{"formula": "Al(CH₃)₃ adsorbed on Al-terminated theta-CuAl₂(001)", "xc": "rev-vdW-DF2", "ΔZPE of adsorption [eV]": 0.02, "total net Bader charge summed over the adsorbate atoms [e]": -0.25, "change in work function due to adsorption of one adsorbate per 1.46 nm² [eV]": -0.05, "top harmonic vibrational frequency of the adsorbed species [1/cm]": 3016}